Formula, Space group, Theory, Remark, Highest zone-center phonon [cm⁻¹]
AgCuInRh, #47, SevenNet-0 (machine-learned potential), without LO-TO splitting, 187
CaO6Sn2Sr, #225, DFT-PBEsol, without LO-TO splitting, 833
NbO6ScSr2, #123, PET-OMAD-S (machine-learned potential), without LO-TO splitting, 773
tetragonal tin monoxide, -, r2SCAN+rVV10, without LO-TO splitting, 480
AuCuTe2, #166, PET-OMat-S (machine-learned potential), without LO-TO splitting, 126
InN4Ti3, #221, DFT-PBE, without LO-TO splitting, 609
Al2AsGa6P7, #156, GFN1-xTB (tight binding), without LO-TO splitting, 407
ordered Mg0.2Hg0.8S, #160, MACE-MPA-0 (machine-learned potential), without LO-TO splitting, 319